Calculated properties

Within r²SCAN, monoclinic Pu3As2N2 in C2/m is found to have an E_form of -1.35 eV atom⁻¹.

Within r2SCAN+rVV10, monoclinic Ba4GeSeBr2 in P2/m is found to have a real dielectric function ε_1(633 nm) of 5.2 and an imaginary dielectric function ε_2(633 nm) of 3.3.